According to r2SCAN+U, orthorhombic LiCoP3O9 (space group P212121, No. 19) has a density ρ of 3.22 g/cm³ and an energy above the convex hull of competing phases of -7 meV per atom.

According to DFT-r2SCAN, Cs2TlAlH6 (space group C2/m) (no spin) has a density ρ of 3.69 g/cm³ and a cohesive energy (E_coh) of 2.32 eV atom⁻¹.

According to r2SCAN+U, orthorhombic SmMoO3 (space group Pnma, No. 62) has a density ρ of 7.62 g/cm³ and an energy above the convex hull of competing phases of -47 meV per atom.

According to DFT-PBE, rhombohedral Sc3AlO6 (space group R3, No. 146) has a density ρ of 3.88 g/cm³, an energy above the convex hull of competing phases of 69 meV per atom and a cohesive energy (E_coh) of 6.79 eV atom⁻¹.